| Compound | Space group | System | Method | Remark | Result |
|---|---|---|---|---|---|
| Rb2VCl3F | Immm | (100) surface, 8.4 Å film | PBEsol | not the ground state; doubtful: the gap is so narrow that the bands may be crossed or inverted | computed band gap E_g 0.12 eV |
| (100) orthorhombic WCo₃ surface | Pmmn | thickness t = 4.0 Å | PBEsol | - | E_surf 2.99 J/m^2 |